Task: estimate the r²SCAN+rVV10 result for C₉H₁₅N₃O (P-1, No. 2).
Answer: elastic stiffness constant C45 -0.4 GPa, elastic stiffness constant C46 -3.0 GPa and elastic stiffness constant C56 0.5 GPa

Task: estimate the r²SCAN result for Ba₃Pd₃Ga (C2/m, No. 12).
Answer: elastic stiffness constant C11 36.9 GPa, elastic stiffness constant C12 19.2 GPa, elastic stiffness constant C13 20.6 GPa, elastic stiffness constant C22 55.2 GPa, elastic stiffness constant C23 29.7 GPa and elastic stiffness constant C33 52.4 GPa

Q: What does r²SCAN give for SrMg₉Zn₃ (C2/m, No. 12)?
A: The elastic stiffness constant C44 is 39.8 GPa, the elastic stiffness constant C55 is 21.8 GPa, the elastic stiffness constant C66 is 26.9 GPa, the elastic stiffness constant C15 is 0.5 GPa, the elastic stiffness constant C25 is -6.1 GPa and the elastic stiffness constant C35 is 2.7 GPa.

Q: What does r²SCAN give for Ca4PdZn3 (Pmm2)?
A: The elastic stiffness constant C11 is 45.9 GPa, the elastic stiffness constant C12 is 29.8 GPa, the elastic stiffness constant C13 is 29.0 GPa, the elastic stiffness constant C22 is 65.4 GPa, the elastic stiffness constant C23 is 29.8 GPa and the elastic stiffness constant C33 is 55.3 GPa.

Task: estimate the r²SCAN result for Ti₄VZn (C2/m, No. 12).
Answer: elastic stiffness constant C46 11.9 GPa

Q: What does r²SCAN give for Mg₃PtGa₃Si₂ (P-62m, No. 189)?
A: The elastic stiffness constant C11 is 152 GPa, the elastic stiffness constant C12 is 58.8 GPa, the elastic stiffness constant C13 is 61.0 GPa, the elastic stiffness constant C33 is 147 GPa and the elastic stiffness constant C44 is 43.5 GPa.

Q: What does r²SCAN give for CrMo₂S₄ (C2/c, No. 15)?
A: The elastic stiffness constant C11 is 201 GPa, the elastic stiffness constant C12 is 53.3 GPa, the elastic stiffness constant C13 is 61.2 GPa, the elastic stiffness constant C22 is 214 GPa, the elastic stiffness constant C23 is 43.7 GPa and the elastic stiffness constant C33 is 137 GPa.

Task: estimate the r²SCAN result for CaLaSn (I4/mmm, No. 139).
Answer: elastic stiffness constant C11 75.9 GPa, elastic stiffness constant C12 34.3 GPa, elastic stiffness constant C13 18.5 GPa, elastic stiffness constant C33 101 GPa, elastic stiffness constant C44 26.9 GPa and elastic stiffness constant C66 44.5 GPa

Task: estimate the r²SCAN+rVV10 result for C₅H₉CdClN₂S₃ (P-1, No. 2).
Answer: elastic stiffness constant C24 -0.4 GPa, elastic stiffness constant C25 -0.9 GPa, elastic stiffness constant C26 8.0 GPa, elastic stiffness constant C34 -0.8 GPa, elastic stiffness constant C35 0.8 GPa and elastic stiffness constant C36 1.1 GPa

Q: What does r²SCAN give for RbVO2(IO3)2 (P-1)?
A: The elastic stiffness constant C11 is 80.8 GPa, the elastic stiffness constant C12 is 16.1 GPa, the elastic stiffness constant C13 is 10.8 GPa, the elastic stiffness constant C22 is 36.0 GPa, the elastic stiffness constant C23 is 18.1 GPa and the elastic stiffness constant C33 is 36.4 GPa.

Q: What does r²SCAN+rVV10 give for NaMgSb (P4/nmm, No. 129)?
A: The elastic stiffness constant C11 is 70.1 GPa, the elastic stiffness constant C12 is 5.3 GPa, the elastic stiffness constant C13 is 16.3 GPa, the elastic stiffness constant C33 is 56.9 GPa, the elastic stiffness constant C44 is 14.9 GPa and the elastic stiffness constant C66 is 13.6 GPa.

Q: What does r²SCAN give for Sc₂ZrRu₃Ge₃ (Amm2, No. 38)?
A: The elastic stiffness constant C11 is 218 GPa, the elastic stiffness constant C12 is 123 GPa, the elastic stiffness constant C13 is 131 GPa, the elastic stiffness constant C22 is 302 GPa, the elastic stiffness constant C23 is 106 GPa and the elastic stiffness constant C33 is 292 GPa.

Q: What does r²SCAN+rVV10 give for Ba₂Sn₃S₈ (C2/m, No. 12)?
A: The elastic stiffness constant C44 is 19.3 GPa, the elastic stiffness constant C55 is 27.4 GPa, the elastic stiffness constant C66 is -0.3 GPa, the elastic stiffness constant C15 is 0.1 GPa, the elastic stiffness constant C25 is 2.7 GPa and the elastic stiffness constant C35 is -0.1 GPa.

Task: estimate the r²SCAN result for Hf₃MoMn₈ (P1, No. 1).
Answer: elastic stiffness constant C44 89.1 GPa, elastic stiffness constant C55 85.7 GPa, elastic stiffness constant C66 96.6 GPa, elastic stiffness constant C14 -6.0 GPa, elastic stiffness constant C15 0.2 GPa and elastic stiffness constant C16 3.0 GPa

Task: estimate the r²SCAN result for FeAl₂ (Fd-3m, No. 227).
Answer: elastic stiffness constant C11 234 GPa, elastic stiffness constant C12 55.5 GPa and elastic stiffness constant C44 54.5 GPa

Task: estimate the r²SCAN+rVV10 result for InAlSnF₆ (Cm, No. 8).
Answer: elastic stiffness constant C46 -1.6 GPa